DFT results

PBE0-D3(BJ) on r2SCAN+rVV10 geometries run on Ga2O3 (amorphous), reaction Ga-O + HF → Ga-F + H-O of one molecule with one Ga-O bond, one bond chosen for product stability, 1.78 Å long, coordination 4 O at the attacked Ga and 2 Ga at the leaving O, angle at that O 140° (remark: a learned potential made the glass) finished: calculated Eg (Γ point, unreacted cell without the molecule) = 4.38 eV
PBE0-D3(BJ) on r2SCAN+rVV10 geometries run on WO3 (amorphous), reaction W-O + H2S → W-SH + H-O of one molecule with one W-O bond, one typical bond, r = 2.02 Å, θ(W–O–W) = 170°, nearest neighbors of attacked W: 5 O, of leaving O: 2 W (remark: a learned potential made the glass; its cells are open ones, with large voids) finished: calculated Eg (Γ point, unreacted cell without the molecule) = 4.34 eV, calculated band gap Eg of the simulation cell (Γ point, pre-reactive complex) = 3.74 eV
PBE0-D3(BJ) on r2SCAN+rVV10 geometries run on amorphous silicon oxycarbide with 9% C and no H (modelled as Si42C10O64), reaction Si-C + H2S → Si-SH + H-C of one molecule with one Si-C bond, at one 1.89 Å bond picked as typical, with the attacked Si bonded to 2 O and 2 C, and the leaving C to 4 Si at angles of 82°, 112° and 120° to the bond (remark: the glass is a bond-switching model) finished: calculated Eg (Γ point, unreacted cell without the molecule) = 6.84 eV, calculated band gap Eg of the simulation cell (Γ point, pre-reactive complex) = 5.82 eV, calculated HOMO–LUMO gap of the transition-state cell at Γ = 5.34 eV, calculated product-state energy gap of the cell at the Gamma point = 5.76 eV
PBE0-D3(BJ) on r2SCAN+rVV10 geometries run on non-crystalline SiOCN with 11 atom % H (represented by Si40O40N18C10H14), reaction Si-N + HBr → Si-Br + H-N of one molecule with one Si-N bond, for one 1.69 Å bond between the attacked Si (bound to 2 O, 2 N) and the leaving N (bound to 1 H, 2 Si, at 117° and 135° to the bond), selected for a low-energy transition state (remark: the glass is a bond-switching model; the highest of 2 saddles; the attacked bond doesn't fully break) finished: calculated HOMO–LUMO gap of the transition-state cell at Γ = 5.74 eV